Calculations on Pt2PdSn in P4/mmm with r2SCAN meta-GGA yield a formation enthalpy of -0.4 eV/atom.
With r2SCAN meta-GGA, we obtain for orthorhombic Hf2ON2 in Pnma a shear modulus G of 122 GPa and a Young's modulus (Y) of 314 GPa.
Calculations on Sr2CuRuO6 in P4/mbm with r2SCAN meta-GGA yield a ferromagnetic stabilization energy relative to the lowest competing magnetic order of -23.2 meV per magnetic atom.
With r²SCAN+rVV10, we obtain for the (230) surface plane of orthorhombic zinc beryllium selenide (ZnBe3Se4) in Pmn21 an IP of 6.2 eV.